r²SCAN run on ReMoS2Te2 (space group Imm2), neutral tellurium interstitial, relative to the pure elements, supercell of 24 atoms finished: defect formation energy = 3.99 eV
DFT-LDA run on TiSSe (space group P3m1), neutral vacant titanium site, relative to the pure elements, supercell of 27 atoms finished: defect formation energy = 6.19 eV
r²SCAN run on In2AlP2Sb (space group Imm2), (010) surface, 8.6 Å film finished: electron affinity = 3.96 eV
GGA-PBEsol run on NiCu4 (space group R-3m), (10-11) surface, 4.3 Å film finished: theoretical band gap = 0.00 eV; vs observed: bulk Cu0.8Ni0.2 (alloy): band gap = 0 eV (metallic, no gap)
GGA-PBE run on HfZr2N3 (space group P2/m), neutral Hf vacancy, 24-atom cell finished: density of states within about 0.4 eV of the Fermi level = 0.273 states/eV per atom
GGA-PBEsol run on SnGeBi2Sb2Se8, two-dimensional crystal finished: density of states within about 0.4 eV of the Fermi level = 0.149 states/eV per atom, energy of mixing from SnGeBi4Se8 and SnGeSb4Se8 as such sheets = 1.615 meV/atom
r2SCAN+rVV10 run on Ti5ZrN6(010) surface (space group C2/m), 9.2 Å slab finished: work function = 3.17 eV
GGA-PBE run on InAuSb2 (space group R3m), (11-20) surface, 4.5 Å film finished: mean distance to the nearest neighbour = 2.686 Å, distance between the film's outermost nuclei = 3.276 Å, shortest distance between two atoms = 2.630 Å
GGA-PBE run on AlFe2B2 (space group Cmmm), carbon-on-boron substitution, 10% C doping (remark: doubtful: the average over energy may be far from the value at the Fermi level itself, and can even change the other way) finished: density of states within about 0.4 eV of the Fermi level = 0.414 states/eV per atom
GGA-PBEsol run on ZrN (zirconium nitride) (space group P6_3/mmc), (10-10) face, 5.5 Å slab finished: surface energy = 2.29 J/m2
MACE-MPA-0+D3(BJ) (machine-learned potential) run on chalcopyrite LiInTe2 (space group I-42d), (110) surface, 9.2 Å film finished: surface energy = 0.44 J/m2
DFT-LDA run on ScCd3 (space group P63/mmc), neutral Cd interstitial, 24-atom cell finished: density of states within about 0.4 eV of the Fermi level = 0.532 states/eV per atom